We ran DD-PBE0 on HSE06 geometries on interstitial Mo in diamond cubic Si (space group Fd-3m) (charge +1, spin 1/2, about C3v symmetry, nucleus: Si with 4 Si at 2.35 to 2.46 Å and 1 Mo at 2.72 Å, 2.72 Å from the atom with the most spin, mean of 3 alike) (remark: sensitive to the k-mesh) and found that its net spin on the atom (in its Voronoi cell) is 0.058 electrons.
We ran HSE06 on B on C's site next to N on C's site in 4H-SiC (space group P63mc) (4H polytype, charge +1, spin 1/2, on the hexagonal site of C and the quasi-cubic site of C, about C1 symmetry, nucleus: Si with 2 C at 1.87 Å, 1 N at 1.91 Å and 1 B at 1.92 Å, 1.92 Å from the atom with the most spin) and found that its net spin on the atom (in its Voronoi cell) is 0.005 electrons, its net s spin on the atom (in its PAW sphere) is -0.002 electrons, its net p spin on the atom (in its PAW sphere) is -0.004 electrons and its net d spin on the atom (in its PAW sphere) is 0.005 electrons.
When F incorporated on the O sublattice adjacent to C incorporated on the O sublattice in baddeleyite-type hafnium dioxide (charge 0, spin 1/2, on the O site with 4 Hf at a mean 2.20 Å and the O site with 3 Hf at a mean 2.08 Å, about C1 symmetry, nucleus: Hf with 5 O at 2.02 to 2.27 Å, 1 C at 2.19 Å and 1 F at 2.34 Å, 2.19 Å from the atom with the most spin) is calculated with r2SCAN on HSE06 geometries (remark: this charge is never the stable one), the net spin on the atom (in its Voronoi cell) is 0.027 electrons.
When interstitial O adjacent to C incorporated on the Si sublattice in α-quartz silicon(IV) oxide (charge +1, spin 1/2, about C1 symmetry, nucleus: Si with 4 O at 1.61 Å, 3.2 Å from the atom with the most spin) is calculated with r2SCAN on HSE06 geometries, the net spin on the atom (in its Voronoi cell) is 0.000 electrons.